[DFT-HSE06] rhombohedral Gd1 K1 Te2 (space group R-3m), +0.8% [0001] uniaxial strain: lowest zone-centre optic mode frequency (negative when imaginary) = 82.88 cm-1
[DFT-r2SCAN] monoclinic Na1 Rb1 S2 Zn1 (space group C2/c), lattice parameters set to CsNaZnS2 values: lowest zone-centre optic mode frequency (negative when imaginary) = 32.11 cm-1, average high-frequency dielectric constant = 3.682, mean long-wavelength refractive index = 1.919